First-principles data

KNaAsH (space group P3m1)
functional: DFT (PBEsol)
cell volume per atom: 24 Å^3/atom

Ta8V8Fe5Co3 (space group P422)
functional: DFT (PBEsol)
E_f: -0.1 eV atom⁻¹

Os1 Ru1 Se2 Te2 (space group No. 5)
functional: PET-MAD-S 1.6 (machine-learned potential)
transverse sound velocity vt of the polycrystalline aggregate: 2.899 km/s
Debye temperature from elastic constants: 345.4 K

Ag4 Ca1 Zn2 (space group No. 139), (101) slab, 12.5 Å thick film
functional: HISS
remark: doubtful: it includes the strain energy of another functional's geometry
surface energy: 0.9 J/m2

CrCuAl2 (space group P4/mmm), Fe substituting for Cr, 1 in 8
functional: HSE06 hybrid DFT
DOS within ~0.4 eV of EF: 0.276 states/eV per atom
spin polarization near the Fermi level: -1.91 %
M_tot per cell: 26.86 Bohr magnetons
largest local magnetic moment (spin contribution): 3.567 Bohr magnetons

Mg1 N4 W1 Zn2 (space group No. 121), (100) slab, 4.7 Å thick film
functional: r2SCAN meta-GGA
computed lowest direct band-gap energy E_dir: 0.483 eV

Na2 Nb2 S1 Se3 (space group No. 156)
functional: PET-OMAD-S (machine-learned potential)
cell volume per atom: 19 Å^3/atom

C1 Ni3 (space group No. 167)
functional: r2SCAN meta-GGA
DOS within ~0.4 eV of EF: 0.581 states/eV per atom

Na2TlPO4 (space group I-42m), (100) surface, 14.1 Å film
functional: HSE06 hybrid DFT
surface energy: 0.5 J/m2

stannite Cu2HgSnTe4, point defect Bi_Sn, sublattice concentration 1/4
functional: DFT (PBEsol)
doped-site bond distance d_avg, averaged over the 4 nearest neighbours: 2.961 angstrom
change in average atomic volume: 0.928 %

Au1 Y1, (100) film, ≈11 Å thick, Au → Pd substitution at the outermost Au sites
functional: BEEF-vdW
work function φ: 3.6 eV

La1 Mg1 Sn2 (space group No. 121), point defect Sr_La (12-fold site), sublattice concentration 1/8
functional: SevenNet-l3i5 (machine-learned potential)
substitution energy E_sub: 0.6 eV